First-principles data

Formula, Case, Method, Remark, ΔWF upon coating [eV]
(100) face of bare copper, "ordered monolayer of the thiol C10H5F17S (R-SH → RS* + ½ H2, R = 1H,1H,2H,2H-perfluorodecyl), 2.63 molecules per nm², 1 per cell", BEEF-vdW on rev-vdW-DF2 geometries, this kind of calculation missed its lab check; without the metal adatoms that real thiolates bind; such changes were mostly too negative, -0.81